Calculated properties

* orthorhombic Ti2SeS in Imm2, #44: WC density of states within about 0.4 eV of the Fermi level 0.374 states/eV per atom
* AuBe5-type Ni5Zr: AM05 (remark: doubtful) density of states within about 0.4 eV of the Fermi level 1.175 states/eV per atom, spin polarisation near the Fermi level -11.49 %
* hexagonal Au3Ca3PSb2 in P-6, #174: WC density of states within about 0.4 eV of the Fermi level 0.121 states/eV per atom
* MoSi4C5 in P3m1, neutral Si interstitial, 40-atom cell: GFN1-xTB (tight binding) density of states within about 0.4 eV of the Fermi level 0.226 states/eV per atom
* orthorhombic TiTa2HfO8 in Cmm2, #35: r²SCAN density of states within about 0.4 eV of the Fermi level 0.317 states/eV per atom, spin polarisation near the Fermi level 68.17 %, largest spin moment on one atom 1.048 μB
* Si3GeSn2 in P3m1, neutral Ge interstitial, 24-atom cell: GGA-PBEsol density of states within about 0.4 eV of the Fermi level 0.209 states/eV per atom
* trigonal MoHfN2 in P3m1, #156, neutral Hf vacancy, 36 atoms per supercell: GGA-PBEsol density of states within about 0.4 eV of the Fermi level 0.500 states/eV per atom
* hexagonal MoTiS2Se2 in P-6m2, #187, N-on-S substitution, on 1 of 8 sublattice sites: optB88-vdW density of states within about 0.4 eV of the Fermi level 0.219 states/eV per atom